{"formula": "monoclinic AsS2", "sg": "C2, No. 5", "case": "sheet, 3 layers", "xc": "r²SCAN+D3(BJ)-ATM", "calculated electronic band gap [eV]": 2.1}
{"formula": "Ce3YRh4P4", "sg": "C2", "xc": "SOGGA", "remark": "doubtful: it includes the strain energy of another functional's geometry", "ΔE_mix vs. I41md YRhP and I41md CeRhP [meV per atom]": 1.464}
{"formula": "(100) tetragonal YScSb surface", "sg": "P4/nmm, No. 129", "case": "6.4 Å film", "xc": "r2SCAN", "specific surface energy [J/m^2]": 1.2}
{"formula": "(010) orthorhombic SrAuGa2Sn surface", "sg": "Imm2, No. 44", "case": "9.3 Å film", "xc": "PBEsol", "calculated electronic band gap [eV]": 0.0}